Crystal & Symmetry & System & Theory & Result & observed \\
\hline
NaCl-type hafnium(IV) carbide & - & - & DFT-PBEsol & bulk elastic modulus 255 GPa & bulk modulus = 241 GPa (298 K) \\
Cd2AsCl & P3m1 & -3.6% biaxial strain in the (0001) plane & PBEsol+D3(BJ) & lowest zone-center optical phonon frequency (negative if imaginary) 19.37 cm⁻¹ & - \\
trigonal Si3Ge2Sn & P3m1, #156 & - & DFT (LDA) & lowest zone-center optical phonon frequency (negative if imaginary) 39.71 cm⁻¹ & - \\
monoclinic CdSnGe2O7 & C2, #5 & - & DFT-r2SCAN & ΔH_f -1.77 eV atom⁻¹ & - \\